PBE+D3(BJ) gives In5Al3P4As4 (Cm) a directional harmonic mean hole mass ⟨1/m_h*⟩⁻¹ of 0.146 m0. PBE predicts that ordered Mg0.125Zn0.875O (Pm) (uniaxial [001] strain of -0.5%) has a directional harmonic mean hole mass ⟨1/m_h*⟩⁻¹ of 0.562 m0, an energy relative to the unstrained structure of 0.072 meV per atom and an applied uniaxial stress (σ > 0 for tension) of -0.585 GPa. GLLB-SC predicts that cubic perovskite PbTiO3 has a directional harmonic mean hole mass ⟨1/m_h*⟩⁻¹ of 0.509 m0. GLLB-SC gives GaAlAsP (Pm) (-3% uniaxial strain along [010]) a directional harmonic mean hole mass ⟨1/m_h*⟩⁻¹ of 0.259 m0.